DFT results

bare (110) face of copper, reaction C4H9S* → C4H8 + SH* at a full inhibitor layer of butanethiol (bound by BuSH → C4H9S* + ½ H2; 5.6 per nm²), supercell area of 1.08 nm²; RPBE//r2SCAN+rVV10 (remark: r2SCAN+rVV10 missed its lab check on layers' densities and losses; a surface atom is also pulled from its site; other bonds change too); reaction energy with products adsorbed 0.90 eV; ΔE_rxn to the separated products -0.18 eV; energy cost of desorbing the volatile by-product -1.08 eV
bare (100) face of TiN, bis(ethylcyclopentadienyl)ruthenium adsorbed on a full inhibitor layer of 1,2-ethanedithiol (bound by ethanedithiol → C2H5S2* + ½ H2; 3.4 per nm²), supercell area of 1.78 nm²; r2SCAN+rVV10 (remark: the reference layer relaxed to a lower form); shortest hydrogen–sulfur distance, from the molecule to an inhibitor 2.56 Å; height of the precursor's Ru relative to the undisturbed layer's topmost non-H atom 3.4 Å; net charge of the adsorbed molecule by Bader charge analysis -0.02 e